Compound	Space group	measured	Theory	Remark	Net magnetic moment [μB per atom]
lithium hydrogen carbonate (LiHCO3)	No. 14	-	r2SCAN+rVV10	-	0.00
La3Au3Sb4	I-43d	-	r²SCAN	-	0.00
MgHgGeTe4	No. 82	-	r2SCAN+rVV10	-	0.00
ZnAl2SnAs4	No. 82	-	r²SCAN	-	0.00
beta-titanium(III) bromide	-	-	r2SCAN+rVV10	-	0.00
Li3La3W2O12	No. 230	-	HSE	-	0.00
Rb2MgH4	No. 62	-	r²SCAN	-	0.00
Sc17RuTaMo2O36	No. 1	-	r²SCAN	the magnetic order is undecided	0.04
AuP5O13	No. 7	-	r2SCAN+rVV10	-	0.00
Zn3Be8InTe12	No. 1	-	r2SCANh	-	0.00
Nb3VO10	No. 81	-	r²SCAN	-	0.00
BaTh2(CN2)2N2	No. 166	-	r²SCAN	-	0.00
B20 cobalt monosilicide	No. 198	-	GGA-PBEsol	-	0.00
Ti2CdN	No. 12	-	r²SCAN	-	0.00
BaSc4Ir3Zn	No. 129	-	GGA-PBEsol	-	0.00
ordered Sr0.75Ca0.25O2	No. 123	-	r²SCAN	-	0.00
Na2Ni3O7	No. 2	-	r2SCAN+U	-	0.00
Na15LiSi7O20(O2)2	No. 1	-	HSE	-	0.00
TeSeO4	Ima2	-	r²SCAN	-	0.00
Mg8MoCd7Sn15BAs32	No. 1	-	r2SCAN+rVV10	-	0.00
Be2Sn3Se3S3Cl4	No. 10	-	r²SCAN	-	0.00
MgGaAsS	No. 160	-	r2SCAN+rVV10	-	0.00
Li2PuGe2	I4/mmm	-	r²SCAN	-	0.00
Ta2Re4Fe6Os	No. 166	-	r²SCAN	-	0.00
Nb3C2HS	No. 164	-	r²SCAN	-	0.00
Rb5AgPu6Cl36	No. 146	-	r2SCAN+U	the magnetic order is undecided	0.12
Sm9Fe8Ge12O48	P1	-	r2SCAN+U	4f moments left out; the magnetic order is undecided	0.00
CoZr4(AsO4)6	No. 7	-	r2SCAN+U	the magnetic order is undecided	0.09
AlB2-type manganese diboride	-	saturation moment per atom 0.0833 μB (AlB2 type, bulk magnetic measurements)	r2SCAN+rVV10	-	0.00
YAlBr6	P-1	-	r²SCAN	-	0.00
InBO2	No. 76	-	r²SCAN	-	0.00
NdRu2P2	No. 139	-	r²SCAN	4f moments left out	0.00